DFT results

compound & case & theory & remark & result \\
\hline
amorphous phase of InGaZnO$_{4}$ (3 K/ps quench) & O atom (bonded to 1 In, 1 Ga and 1 Zn; 3.11 Å from the defect) at interstitial H (charge -1; as H on metal; nearest metals Zn at 1.6 Å, Zn at 1.7 Å, Ga at 2.7 Å, In at 2.9 Å and In at 3.3 Å) & LAK on r2SCAN geometries & such values missed their lab check; a learned potential made the glass; usually not the lowest form at this charge & C_Q (e²qQ/h) of ¹⁷O 4.24 MHz \\
amorphous indium gallium oxide with an atomic In:Ga ratio of 3:1 & O atom (bonded to 4 In at 2.11 to 2.29 Å), defect-free, quenched sample 3 & r²SCAN & such values missed their lab check; a learned potential made the glass; the sign means little, as η is near 1 & C_Q (e²qQ/h) of ¹⁷O 1.15 MHz; EFG asymmetry parameter η 0.95 \\